Within PBEsol on HSE06 geometries, the Au_Ge defect in diamond-cubic germanium (Fd-3m) (at the measured lattice, charge -2, spin 1/2, about Cs symmetry, nucleus: Ge with 4 Ge at 2.45 to 2.46 Å, 4.05 Å from the atom with the most spin, mean of 2 alike) (remark: not a gapped ground state in this method; sensitive to the k-mesh; the isotropic part lacks core polarization) is found to have an isotropic hyperfine coupling A_iso of the ⁷³Ge nucleus of -10.7 MHz and a ⁷³Ge dipolar hyperfine constant T (A∥ = a_iso + 2T) of -1.34 MHz.
Within PBEsol on HSE06 geometries, the Rh_Ge defect in rutile germania (P42/mnm) (charge 0, spin 1/2, about D2h symmetry, nucleus: Ge with 6 O at 1.86 to 1.92 Å, 2.9 Å from the atom with the most spin, mean of 2 alike) (remark: the isotropic part lacks core polarization) is found to have an isotropic hyperfine coupling A_iso of the ⁷³Ge nucleus of 2.93 MHz and a ⁷³Ge dipolar hyperfine constant T (A∥ = a_iso + 2T) of -0.06 MHz.